First-principles data

1. rock-salt CdS (Fm-3m), at 2.5 GPa: WC (remark: doubtful: the gap is so narrow that the bands may be crossed or inverted) computed direct band gap 1.981 eV [experimental value: CdS (hexagonal, P63mc) at ambient pressure: band gap 2.42 eV]
2. Hg₃Sc₂Sb₄ (P-43m), under uniaxial strain of +2.4% in the [110] direction: revTPSS computed direct band gap 0.550 eV